Simulation summary

Calculations on the Ba2SrAg (100) surface (Pnma) (12.7 Å film) with PBEsol yield a specific surface energy of 0.50 J m⁻².
With PBEsol, we obtain for the Au5Ag4Zn (110) surface (P4/mmm) (8.1 Å film) a specific surface energy of 1.17 J m⁻².
With PBEsol, we obtain for Na3TeH (Pm-3m) a bulk modulus B of 25 GPa.
With LDA, we obtain for the (11-20) surface of Ba2NiCu (R3m) (6.4 Å film) (remark: doubtful) a work function Φ of 1.55 eV.
With PET-OMAD-S (machine-learned potential), we obtain for BaPtAuBi2 (P21/m) a lowest optical-branch frequency at the BZ center (negative for an imaginary mode) of 28.95 cm⁻¹.
With HISS, we obtain for the Hf2TaMoSi2 (010) surface (Pmc21) (16.5 Å film) a work function Φ of 4.01 eV.
With r2SCAN, we obtain for a neutral Ni-on-Ir antisite (next to 4 Ir and 8 Ni) in Ir3Ni4 (I4/mmm) (35-atom cell) a mean density of states in a window of roughly ±0.4 eV centred on EF of 1.206 states/eV per atom, a spin polarization ratio near the Fermi energy of -38.11 % and a largest on-site spin moment of 0.840 μ_B.
With MACE-MPA-0 (machine-learned potential), we obtain for the CaMgF4 (110) surface (C2/c) (9.6 Å film) a specific surface energy of 0.65 J m⁻².
With LDA, we obtain for a substitutional In impurity at the Pd site in Ag2PdSn (P-6m2) (1 in 9) (remark: doubtful) a mean density of states in a window of roughly ±0.4 eV centred on EF of 0.464 states/eV per atom.
Calculations on BaCuBiSe3 (P21/m) with r2SCAN+SOC (remark: doubtful: it includes the strain energy of another functional's geometry) yield an E_f of -0.98 eV per atom.
With r2SCAN, we obtain for a sheet of ZrReS4 a cell length a of 6.778 Å, a b-axis length of 11.96 Å and a vertical height h between the lowest and highest atoms of 3.235 Å.
Calculations on the Pb6S5Te (110) surface (P2/m) (3.7 Å film) with HSE06 yield a mean NN distance of 2.642 Å, a film thickness measured between the outermost atomic centers of 3.249 Å and a smallest interatomic separation of 2.517 Å.
Calculations on a neutral missing O atom (site 3 of 3) in Eu2SO6 (C2/c) (36-atom cell, from the pure elements) with HSE06 (remark: doubtful: it includes the strain energy of another functional's geometry) yield a formation energy of 4.22 eV.
Calculations on MgHfZn2 (Fm-3m) with HSE06 yield a computed band gap of 0.00 eV.
With GAM, we obtain for a neutral H interstitial in Y3Ir2In4 (P-6) (27-atom cell) a mean density of states in a window of roughly ±0.4 eV centred on EF of 0.580 states/eV per atom.
Calculations on a substitutional O impurity at the P site (site 3 of 3) in Ga4Al3P7 (R3) (1 in 21) with PBEsol (remark: doubtful) yield a total magnetic moment per cell of 0.215 μ_B and a largest on-site spin moment of 0.007 μ_B.